First-principles data

According to RPBE//rev-vdW-DF2, the reaction Zn(acac)* → Zn* + acac* on Rh(111) (acac: acetylacetonate) (remark: this method puts whole depositions too far uphill) has a Δ_rE for separately adsorbed species of 0.26 eV.
According to r²SCAN, a Zn atom (bonded to 4 O; to 5 O without the defect; 3.99 Å from the defect) at an O vacancy (charge 0; the missing O was bonded to 2 In, 1 Ga and 1 Zn; nearest metals Zn at 1.4 Å, In at 2.3 Å, In at 2.4 Å, Ga at 2.4 Å and Zn at 3.5 Å) in a-InGaZnO (In:Ga:Zn = 2:1:1) (remark: not checked against measurements; a learned potential made the glass; it may ionize in a larger cell; with the core hole its sign may differ) has an initial-state Zn 1s core-level binding energy shift relative to the Zn average in the defect-free film of 0.29 eV and an initial-state zinc 1s core-electron binding energy minus that of the same atom without the defect of 0.31 eV.
According to LC-ωPBE-D3(BJ)/SMD//B3LYP-D4 with no outer waters, the aqueous conversion of [Hf(C5H7O2)(OH)(H2O)4]²⁺ (pentagonal bipyramidal, singlet, ligand bound by 2 carbonyl O) to [Hf(C5H7O2)(OH)(H2O)5]²⁺ (dodecahedral, singlet, ligand bound by 2 carbonyl O) (balanced by liquid water; ligand, in any protonation state: acetylacetonate) (remark: not checked against measurements) has a standard ΔG at 25 °C of 18.1 kJ mol⁻¹.
At the PBE0-D3(BJ)//ωB97X-D3(BJ) level, the gas-phase dissociation ScH(vinyl)2 → ScH(vinyl) + C2H3 (remark: not checked against measurements) shows a ΔE_diss(0 K) of 3.46 eV.
At the DD-PBE0 on HSE06 geometries level, a pair made of a Cu substitutional on Zn and H in an interstitial position in wurtzite zinc oxide (charge +1, spin 1/2, about Cs symmetry, nucleus: Cu with 3 O at 1.84 to 1.90 Å and 1 H at 1.99 Å, part of the defect and with the most spin) (remark: not checked against measurements; rough, as it's sensitive to the k-mesh) shows a copper-63 quadrupolar coupling constant of 29.5 MHz.
At the r²SCAN + Boltzmann transport level, H/RhSi(010), MnP-type substrate, one adsorbed H atom per cell (slab supercell with a 142 Å² surface area per side) (remark: this method missed its lab check on pure metals) shows a 1 − p, with p the Fuchs specularity parameter (0 for specular reflection) of 0.769, a Δρ·d per surface, thick-film limit, averaged over current directions of 153.24 μΩ cm nm, a one surface's contribution to (ρ − ρ_0)d in a thick film with current along [100] of 255.47 μΩ cm nm, a one surface's contribution to (ρ − ρ_0)d in a thick film with current along [001] of 51.10 μΩ cm nm, a diffuse scattering cross-section per defect, σ_diff of 5.5 Å² and a surface-defect resistivity increase times thickness, referred to the clean surface, per 1 nm⁻² of defects of 10.93 μΩ cm nm.
At the r²SCAN level, InGaZnO₄:Ge (R3m, 25% substitution on the In site, [Ge] = 3.1×10²¹ cm⁻³) (host crystal with unmixed Ga and Zn layers at its undoped r2SCAN lattice constants, regularly spaced neutral dopants, without spin-orbit effects) (remark: the same calculation in HSE06 missed its lab check) shows a free-carrier optical mass for light polarised along c (rigid-band host, equal electron concentration) of 1.01 m0 and a basal-plane (⊥ c) electron conductivity mass of the pristine host under equivalent rigid-band n-type doping of 0.561 m0.
At the transition-state theory on r²SCAN+rVV10 level, the reaction Ru(C6H6)(chd·H)* + H2 → RuH(C6H6)(chd·H)* + H* (with that H on an atom that held the fragment) on amorphous Si3N4 with 4.3 NH2 and 4.3 NH per nm², carrying the product of N-H* + Ru(C6H6)(chd) → N-Ru(C6H6)(chd·H)* (1.16 nm² cell, gas at 10 Pa) (remark: not checked against measurements; a lower path may exist; its edge-sharing tetrahedra may be unusually reactive; one patch of a glass that a learned potential made; the precursor's own reaction is doubtful; the product can fall back, so it assumes a further step that takes 1 s; the slab has a lower form; with estimated vibrations) shows a log10(r_net / s⁻¹) per site at 150 °C, competing reactions neglected of -5.3, a log10(r_net / s⁻¹) per site at 250 °C, competing reactions neglected of -6.4, a log10(r_net / s⁻¹) per site at 350 °C, competing reactions neglected of -7.1 and a log10(r_net / s⁻¹) per site at 450 °C, competing reactions neglected of -7.6.
According to r²SCAN+rVV10, polar o-ZrO₂ with 6.25% of the cations replaced by Y and 1.56% of the O sites left vacant as compensation (film orientation (001), +2% biaxial strain, Zr₃₀Y₂O₆₃ simulation cell, one quasi-random structure) has a V/N_cation of 35.22 Å³, an average polar distortion amplitude per anion, measured from the fluorite positions of 0.247 Å and an average biaxial film stress σ_f (compressive negative) of 7.7 GPa.
At the r²SCAN level, an In atom (bonded to 6 O; 3.48 Å from the defect) at interstitial H (charge -1; as H on metal; nearest metals In at 1.9 Å, In at 2.0 Å, In at 2.4 Å, Ga at 2.7 Å and Ga at 3.2 Å) in indium gallium oxide (amorphous, 2 In per 1 Ga) (remark: not checked against measurements; a learned potential made the glass; usually not the lowest form at this charge; without the cell's charged background, about 0.2 eV higher per unit of positive charge; with the core hole its sign may differ) shows an initial-state In 1s core-level binding energy shift relative to the In average in the defect-free film of -0.44 eV and an initial-state indium 1s core-electron binding energy minus that of the same atom without the defect of -0.05 eV.
According to r²SCAN, an O atom (bonded to 2 Ga and 1 Zn at 1.81 to 1.98 Å) in amorphous InGaZnO₄ with a low mass density of 4.75 g cm⁻³ (defect-free quenched configuration #3) (remark: such values missed their lab check; a learned potential made the glass) has an electric quadrupole coupling constant C_Q of the O-17 nucleus of 5.59 MHz and an EFG asymmetry parameter η of 0.62.
At the HSE06 level, an O vacancy with added N near the interface of amorphous Al2O3 on amorphous InGaZn4O7 (6.4 Å into the amorphous InGaZn4O7 from interface 1) (remark: one site in one model) shows a M_tot (spin) for charge state -1 of 0.00 μ_B, a d_min of the N atom (bond to Ga, q = -1) of 1.922 Å and an atomic charge of N in the intrinsic atomic orbital basis, charge state -1 of -1.18 e.
At the r²SCAN+rVV10 on rescaled rev-vdW-DF2 geometries level, interstitial fluorine just below the Al/Sc-terminated (111) surface of Al₃Sc (1.1 fluorine atoms per nm², in the most stable of the sites lying 2.15 to 4.3 Å under the surface) (remark: the same calculation in rev-vdW-DF2 missed its lab check on pure metals) shows an energy of absorption per F atom from HF gas, releasing ½ H₂ gas (negative for exothermic uptake) of 0.38 eV and a ΔE vs. F(ads) of 2.31 eV.
At the PBEsol on HSE06 geometries level, a Si vacancy defect in zinc blende Si₀.₅Ge₀.₅ (space group F4̄3m, no. 216) (an ordered alloy, charge -2, spin 1, about C3v symmetry, nucleus: Si with 4 Ge at 2.40 to 2.41 Å, 6.22 Å from the atom with the most spin, mean of 6 alike) (remark: the ground state is unsure) shows a Voronoi spin population of the atom of 0.016 electrons.
According to r²SCAN, an O atom (bonded to 4 In; 2.46 Å from the defect) at interstitial H (charge -1; as H on metal; nearest metals In at 1.9 Å, In at 1.9 Å, In at 3.0 Å, In at 3.1 Å and In at 3.4 Å) in indium zinc oxide (amorphous, 2 In per 1 Zn) (remark: such values missed their lab check; a learned potential made the glass; the structure isn't a minimum in HSE06; usually not the lowest form at this charge) has an electric quadrupole coupling constant C_Q of the O-17 nucleus of -2.08 MHz and an EFG asymmetry parameter η of 0.63.
According to rev-vdW-DF2, the band of the Ge-H stretch of GeH bonded to Ge and two Si (one mode per cell) at the reacting site after the step AsH3(g) → AsH2* + H* (at the two atoms of one dimer (bare Ge and bare Ge)) on Si(001)-(2×1) surface terminated with hydrogen except at the reaction site (in-plane cell area of 2.4 nm²) (remark: the product may have lower forms) has an average length of the bonds undergoing the stretching vibration of 1.554 Å.